Calculated properties

BaAlSi in P-6m2; DFT-r2SCAN; Debye temperature (elastic) 352.4 K
InScZnO4 in R3m, #160; DFT-PBEsol; Debye temperature (elastic) 449.6 K